Computed values

| Compound | Case | Theory | Shortest bond from adsorbate Ti to surface Ir [Å] |
|---|---|---|---|
| Ti(OMe)4 adsorbed on bare Ir(111) | molecular adsorption, coverage 0.98 nm⁻² | rev-vdW-DF2 | 2.45 |